Computed values

TaNbAsP in Imm2, #44 was studied in PET-OMAD-S (machine-learned potential), where its lowest zone-center optical phonon frequency (negative if imaginary) equals 131.1 cm-1.